Calculated properties

formula	symmetry	functional	computed band-gap energy [eV]
RbBiO2	C2/c	r2SCAN	2.43
orthorhombic ScCoGa4	No. 63	r2SCAN	0.00
Au2Bi3	P63/mmc	HSE06 with spin-orbit coupling	0.00
cubic Ni2TiGe	No. 225	r2SCAN	0.00